DFT results

triclinic FeCoPt6Cu8 (P-1) by PET-OMat-S (machine-learned potential) => compression modulus 180 GPa